Computed values

We ran LDA on r2SCAN+rVV10 geometries on a free-standing (001) film of 6 cation layers cut from polar orthorhombic (Pca21) ZrO2 (polar axis c, 1×2 cell, with 2 × (OH⁻ added on the positive face and H⁺ added on the negative face), doped with 2 Ga for Zr and 1 O vacancy per 53 Å² cell, dopants in the outermost cation layer at the polarization's negative face) (remark: not checked against measurements; sensitive to the arrangement of H) and found that its ΔE_vac(doped) − ΔE_vac(undoped) with ΔE_vac taken as positive minus negative polar face is 0.14 eV.
When Co_Ge in diamond-cubic Ge (No. 227) (experimental lattice constants, 0 charge state, S = 1/2, approximate C_3v symmetry) is calculated with DD-PBE0 on HSE06 geometries (remark: may be spin-contaminated), the N↑ − N↓ summed over all Co atoms is 1.42 electrons and the N↑ − N↓ summed over all Ge atoms is -0.42 electrons.